Computed values

According to r2SCAN meta-GGA, tetragonal Y2CoNi3As4 (No. 115) has a field gradient Vzz (Y) of 0.71 ×10²¹ V/m², a field gradient's asymmetry (Y) of 0.65, a field gradient Vzz (Co) of -5.12 ×10²¹ V/m², a field gradient's asymmetry (Co) of 0.00, a quadrupole coupling size (Co) of 52.0 MHz and a highest NQR line (Co) of 11.1 MHz.
According to r2SCAN meta-GGA, La2ZrIr4Ge3 (P-4m2) has a reflectance (450 nm) of 44 %, a reflectance (550 nm) of 42 %, a reflectance (633 nm) of 42 % and a reflectance (650 nm) of 42 %.
According to r2SCAN+rVV10, rhombohedral Na3Y3PuSe8 (No. 166) has a sizes of spin moments (with spin-orbit coupling, Pu) of 3.97 μB.
At the r2SCAN meta-GGA level, orthorhombic Y2Ni5Cu5 (No. 47) shows a mean Bader basin volume (Y) of 14.6 Å³, a mean Bader basin volume (Ni) of 14.0 Å³ and a mean Bader basin volume (Cu) of 13.2 Å³.
At the r2SCAN meta-GGA level, monoclinic Ca8Ir2Pd (No. 8) shows a calculated band gap of 0.00 eV.
According to r2SCAN meta-GGA, NiRh2Te4 (C2/m) has a mean Bader charge (Ni) of 0.22 e, a mean Bader charge (Rh) of -0.19 e and a mean Bader charge (Te) of 0.04 e.
At the r2SCAN meta-GGA level, monoclinic Sc2Hf2Zr5 (No. 12) shows an elastic constant (C44) of 26.1 GPa, an elastic constant (C55) of 30.3 GPa, an elastic constant (C66) of 39.0 GPa, an elastic constant (C15) of 14.1 GPa, an elastic constant (C25) of -13.9 GPa and an elastic constant (C35) of -0.7 GPa.
At the r2SCAN meta-GGA level, FeAl2S4 (I-4) shows a largest spin moment within a sphere of 3.32 μB.